{"formula": "4H-SiC(0001) slab with every top-layer silicon atom terminated by one hydrogen atom", "case": "(dimethylamino)trimethylsilane adsorbed, 0.98 nm² cell", "xc": "transition-state theory on rev-vdW-DF2//r2SCAN+rVV10", "remark": "not checked against measurements; on the hexagonally stacked one of this polytype's two terraces", "log10 of the rate constant of molecular desorption in s⁻¹ (150 °C)": 12.8}
{"formula": "oxygen atom at a regular site near the amorphous Al2O3/amorphous InGaZnO4 interface", "case": "3.8 Å into the amorphous InGaZnO4 from interface 1, total charge +1, reaction: O-H → H on another O, sought towards the channel's middle", "xc": "r2SCAN + transition-state theory with a kT/h prefactor", "remark": "one path at one site in one model; not checked against measurements", "log10 of the zero-point-corrected reverse rate per second (at 125 °C)": -1.2, "log10 of the zero-point-corrected reverse rate per second (at 400 °C)": 4.8}
{"formula": "Ba + W system (two neutral atoms in free space)", "case": "lowest electronic state found, relative to the separate atoms", "xc": "scalar-relativistic Hartree-Fock", "remark": "not checked against measurements", "interaction energy (0.9 Å apart) [eV]": 514.4, "interaction energy (1 Å apart) [eV]": 330.1, "interaction energy (1.1 Å apart) [eV]": 215.2}
{"formula": "I41/amd TiO2 (anatase) as a freestanding (001) slab 6 cation layers thick", "case": "2×2 cell, with 3 NH3 taken up on each face per 57 Å² cell", "xc": "one-shot HSE06 on r2SCAN+rVV10 orbitals and geometries", "remark": "this method missed its lab check; sensitive to the arrangement of H; the k-mesh can miss a band edge", "ionisation energy (from the bulk band edge, face with the higher vacuum level) [eV]": 6.28, "ionisation energy (from the bulk band edge, face with the lower vacuum level) [eV]": 5.71}
{"formula": "P21/c Hf0.5Zr0.5O2 co-doped with 6.25% Ga and 6.25% Sc on the cation sublattice, charge-compensated by vacancies on 3.12% of O sites", "case": "stress-free, one quasi-random Hf14Zr14Ga2Sc2O62 cell", "xc": "DFT-PBEsol", "remark": "not checked against measurements", "mean optical permittivity": 5.03}
{"formula": "gas-phase reaction CHCCHCHCCH → CHCCCCCH + H2", "xc": "RPBE//PBE0-D3(BJ)", "remark": "not checked against measurements", "reaction enthalpy at 298 K [kJ/mol]": 128.1}
{"formula": "gas-phase reaction HF + Si(OH)(OSiH3)3 → H2O + SiF(OSiH3)3", "case": "second reactant: a molecular model of a lone silanol; surface modeled: silica", "xc": "PBE0-D3(BJ)//ωB97X-D3(BJ)", "remark": "not checked against measurements", "reaction enthalpy at 298 K [kJ/mol]": -38.1}
{"formula": "MgCl2(10-14) facet", "case": "reaction Mg* + Cl* + Hacac(g) → Mg(acac)* + HCl(g) at a top Mg atom (originally bonded to 5 Cl), 1.56 nm² cell", "xc": "r2SCAN+rVV10", "remark": "not checked against measurements", "reaction energy of the ligand's uptake [eV]": -0.13}
{"formula": "HfZrO4", "sg": "Pc", "case": "W on Hf's site next to a vacancy of Hf, an ordered alloy, in its lowest form at each charge", "xc": "DFT-HSE06", "remark": "the supercell may bias an open shell's anisotropy; not checked against measurements", "transition level above the valence band top at a hydrostatic volume change of -1.5% (-2/-3) [eV]": 3.817, "transition level above the valence band top at -2% biaxial strain in the (001) plane (-2/-3) [eV]": 3.807, "transition level above the valence band top at -1% strain under uniaxial stress along [100] (-2/-3) [eV]": 3.750}
{"formula": "otherwise clean Si(001)-2×1", "case": "reaction SiH3* → SiH2* + H* (decomposition of an adsorbed fragment; the group's H moves to a surface Si atom that is three or more bonds from its site, and its Si atom bonds to a surface Si atom that is two bonds from its site) at the two atoms of one dimer (Ge-SiH3 and Ge-H), 2.36 nm² cell", "xc": "r2SCAN+rVV10", "remark": "not checked against measurements; a bare dimer is flat rather than buckled in some state", "reaction energy [eV]": -0.72, "reaction energy (to the product, at the best site found) [eV]": -0.94}
{"formula": "SiCl3OH* on the Si-terminated hexagonal MoSi2(10-11) surface", "xc": "rev-vdW-DF2", "remark": "this method missed its lab check", "adsorption energy (negative if bound) [eV]": -0.56, "formation energy (against H2O(g), SiH4(g), HCl(g) and H2(g)) [eV]": -3.84}
{"formula": "amorphous indium gallium zinc oxide with an atomic ratio of In:Ga:Zn = 4:1:1", "case": "O atom (bonded to 3 In and 1 Zn; 2.86 Å from the defect) at interstitial H (charge -1; as H on metal; nearest metals In at 1.9 Å, In at 2.1 Å, In at 2.9 Å, In at 3.0 Å and Zn at 3.4 Å)", "xc": "LAK on r2SCAN geometries", "remark": "such values missed their lab check; a learned potential made the glass; usually not the lowest form at this charge", "quadrupole coupling C_Q of ¹⁷O [MHz]": 2.34}
{"formula": "Yb-substituted wurtzite GaN (16.7% cation-site substitution)", "case": "stress-free, one quasi-random Ga40Yb8N48 cell", "xc": "r2SCAN+rVV10", "volume per cation site [Å³]": 24.24, "c/a ratio": 1.599, "mean internal parameter u": 0.3816}
{"formula": "MgO", "sg": "Fm-3m, cubic", "case": "nickel substitutional on magnesium (NiMg), neutral, 2 unpaired electrons, 1e20 defects/cm³", "xc": "r2SCAN + T-matrix and Boltzmann transport", "remark": "this method missed its lab check; leaves out scattering by the defect's spin or reorientation", "mean phonon-defect scattering rate (2 THz) [ns⁻¹]": 0.22, "mean phonon-defect scattering rate (3 THz) [ns⁻¹]": 1.4, "mean phonon-defect scattering rate (4 THz) [ns⁻¹]": 6.7, "mean phonon-defect scattering rate (6 THz) [ns⁻¹]": 110, "mean phonon-defect scattering rate (8 THz) [ns⁻¹]": 46, "mean phonon-defect scattering rate (12 THz) [ns⁻¹]": 26}
{"formula": "gas-phase DEA reaction NiOI + e⁻ → NiO⁻ + I", "xc": "ωB97M-V//ωB97X-D3(BJ)", "remark": "not checked against measurements; a ground state's spin is unsure", "thermochemical threshold energy at 0 K [eV]": 0.89}
{"formula": "cyclo[C(C)CHCHCHCHCH]_ad → CHCHCHCHCHCC_ad on the (110) surface of Mo", "xc": "harmonic transition-state theory on rev-vdW-DF2", "remark": "this method missed its lab check on barriers", "log10 of the forward rate constant in s⁻¹ (200 °C)": 5.4, "log10 of the forward rate constant in s⁻¹ (300 °C)": 6.8, "log10 of the forward rate constant in s⁻¹ (400 °C)": 7.7, "log10 of the backward rate constant in s⁻¹ (300 °C)": 2.8}
{"formula": "amorphous SiO2 with 4.1 OH per nm²", "case": "MoCl5 adsorbed on a full inhibitor layer of phenylphosphonic acid (bound by PhPO3H2 + OH* → PC6H6O3* + H2O; 3.4 per nm²), less one molecule per cell,, 1.45 nm² cell", "xc": "r2SCAN+rVV10", "remark": "one patch of a glass that a learned potential made; the slab has a lower form", "shortest distance from the molecule's Cl to the surface's H [Å]": 2.47, "shortest distance from the molecule's Mo to an inhibitor's O [Å]": 2.06, "height of the precursor's Mo above the undisturbed layer's top heavy atom [Å]": -1.1, "net Bader charge of the adsorbed molecule [e]": -0.15}
{"formula": "periodic bulk crystal of ZnO", "sg": "P63mc", "case": "etch reaction ZnO(s) + 2 HCl(g) + pyridine(g) → ZnCl2(py)(g) + H2O(g) (py = pyridine)", "xc": "rev-vdW-DF2//r2SCAN+rVV10", "remark": "only r2SCAN+rVV10 has a lab check's verdict", "overall reaction energy per atom removed [eV]": -1.16}
{"formula": "CuAl2", "sg": "I4/mcm, tetragonal", "case": "freestanding nanowire (growth direction [001], diameter 0.48 nm), 6 atoms per repeat, as Al4Cu2", "xc": "DFT-r2SCAN", "remark": "not checked against measurements", "excess energy over the bulk crystal (0 K) [eV/atom]": 1.144, "excess energy per nominal surface area (0 K) [J/m²]": 1.53}
{"formula": "phosphosilicate glass with one P to eight Si (modelled as Si32P4O74)", "case": "reaction P-O + H2O → P-OH + H-O of one molecule with one P-O bond, at one 1.59 Å bond picked as typical, with the attacked P bonded to 4 O, and the leaving O to 2 P at an angle of 133° to the bond", "xc": "PBE0-D3(BJ) on r2SCAN+rVV10 geometries", "remark": "the same calculation in r2SCAN+rVV10 missed its lab check on reaction energies; the glass is a bond-switching model", "reaction energy (from the free gas and the empty glass, negative if favourable) [eV]": -0.07}
{"formula": "Pt(111), with a quarter layer of O in fcc hollows (2×2)", "case": "surface Pt atom (bonded to 12 Pt; 3.5 Å below the surface's top heavy atom; one of 16 alike)", "xc": "r2SCAN on r2SCAN+rVV10 geometries", "range of the initial-state Pt 4f7/2 shifts over the like atoms (highest less lowest) [eV]": 0.21}
{"formula": "amorphous Al2O3 on amorphous SiO2", "case": "O atom (bonded to 2 Si at 1.55 to 1.68 Å with an angle of 146°; 2.4 Å from the defect's centre; 6.4 Å into the amorphous SiO2 from the interface) at an O vacancy (charge +2; 5.9 Å into the amorphous SiO2 from the interface) in a stack", "xc": "HSE06 ΔSCF", "remark": "atoms' shifts narrowly missed their lab check; one small model of the interface; includes this model's interface dipole", "core-level O 1s binding-energy shift (relative to the mean line inside the amorphous Al2O3 without the defect) [eV]": 4.02}
{"formula": "Hf2Si2O5N2 (amorphous)", "case": "reaction Si-N + HF → Si-F + H-N of one molecule with one Si-N bond, mean over 2 typical bonds", "xc": "r2SCAN on r2SCAN+rVV10 geometries", "remark": "the same calculation in r2SCAN+rVV10 missed its lab check on reaction energies; a learned potential made the glass; the search is unsure in glasses with a metal; many such bonds gave no path; at some sites the attacked bond doesn't fully break", "reaction energy (from the free gas and the empty glass, negative if favourable) [eV]": -0.30}
{"formula": "amorphous Al2O3 with 7.2 OH per nm²", "case": "reaction C2H5S* + H2 → EtSH + H* at a full inhibitor layer of ethanethiol (bound by EtSH + OH* → C2H5S* + H2O; 4.5 per nm²), 1.11 nm² cell", "xc": "HSE06-D3(BJ)//r2SCAN+rVV10", "remark": "r2SCAN+rVV10 missed its lab check on layers' densities and losses; an approximate top, which may be no true saddle; one patch of a glass that a learned potential made; the slab has a lower form", "activation barrier (from the adsorbed state) [eV]": 1.50, "transition-state energy (relative to the separated reactants) [eV]": 1.43}